{"compound": "Ti₄PAsBiSb", "space_group": "P2/m", "method": "GGA-PBEsol", "formation enthalpy [eV per atom]": -0.73}
{"compound": "Ba₃GaO", "space_group": "Pm3̄m", "method": "optB88-vdW", "formation enthalpy [eV per atom]": -1.34}
{"compound": "ZrVIr", "space_group": "Imma", "method": "optB88-vdW", "remark": "doubtful: it includes the strain energy of another functional's geometry", "formation enthalpy [eV per atom]": -0.71}
{"compound": "NaLiSeO4", "space_group": "I-4", "method": "r²SCAN", "formation enthalpy [eV per atom]": -1.53}
{"compound": "Mg2Al2Se3Te2", "space_group": "P-3m1", "method": "LDA", "formation enthalpy [eV per atom]": -0.87}
{"compound": "ZrTaZn", "space_group": "Imma", "method": "HSE06", "formation enthalpy [eV per atom]": -0.05}
{"compound": "YCu₂Pb", "space_group": "Fm3̄m", "method": "LDA", "formation enthalpy [eV per atom]": -0.22}
{"compound": "BaAuIn₃", "space_group": "I4mm", "method": "PBEsol+D3(BJ)", "remark": "doubtful: it includes the strain energy of another functional's geometry", "formation enthalpy [eV per atom]": -0.50}
{"compound": "Ag₂Sc₄BiAsSe₄", "space_group": "C222", "method": "LDA", "formation enthalpy [eV per atom]": -0.78}
{"compound": "Zn₂PCl₂", "space_group": "C2/m", "method": "r2SCAN+rVV10", "remark": "doubtful: it includes the strain energy of another functional's geometry", "formation enthalpy [eV per atom]": -0.90}
{"compound": "Ti2V2Ir", "space_group": "I4/mmm", "method": "GGA-PBEsol", "formation enthalpy [eV per atom]": -0.44}
{"compound": "MgZn₂SSe₂", "space_group": "I4̄m2", "method": "BEEF-vdW", "formation enthalpy [eV per atom]": -0.94}
{"compound": "SrMg5N2Sb2", "space_group": "I4/mmm", "method": "SCAN", "formation enthalpy [eV per atom]": -0.73}
{"compound": "Mg₂Zn₃Se₅", "space_group": "R3m", "method": "TM", "remark": "doubtful: it includes the strain energy of another functional's geometry", "formation enthalpy [eV per atom]": -0.85}
{"compound": "MgZn₂SSeTe", "space_group": "P1", "method": "r²SCAN", "formation enthalpy [eV per atom]": -0.95}
{"compound": "Hg₅S₃Te₂", "space_group": "I4̄m2", "method": "GGA-PBEsol", "formation enthalpy [eV per atom]": -0.15}
{"compound": "ScPd₂ZnGa₂", "space_group": "P3̄m1", "method": "N12", "remark": "doubtful: it includes the strain energy of another functional's geometry", "formation enthalpy [eV per atom]": -0.67}
{"compound": "Eu2Cu2SiGe", "space_group": "P-6m2", "method": "mBEEF", "formation enthalpy [eV per atom]": -0.46}
{"compound": "MgTaIr₂", "space_group": "P4/mmm", "method": "LDA", "formation enthalpy [eV per atom]": -0.54}
{"compound": "NaMgSb", "space_group": "P4/nmm", "method": "HSE06", "remark": "doubtful: it includes the strain energy of another functional's geometry", "formation enthalpy [eV per atom]": -0.61}
{"compound": "Sn₂SeS", "space_group": "I4₁/amd", "method": "BEEF-vdW", "formation enthalpy [eV per atom]": -0.46}
{"compound": "Mo₂Ru₃Ni", "space_group": "P6̄m2", "method": "LDA", "formation enthalpy [eV per atom]": 0.11}
{"compound": "VMoSi₂", "space_group": "Pmm2", "method": "r2SCAN+rVV10", "formation enthalpy [eV per atom]": -0.26}
{"compound": "CsKH₂Cl₄", "space_group": "I422", "method": "GGA-PBEsol", "formation enthalpy [eV per atom]": -1.34}